Q: What does HSE06 ΔSCF give for the mean line of the regular Si atoms inside the Si in a stack of SiO$_{2}$/Si(111) (model 2) (remark: one small model of the interface)?
A: The core-level Si 2p binding energy (from the valence band maximum of Si, calibrated to one measured line) is 99.16 eV.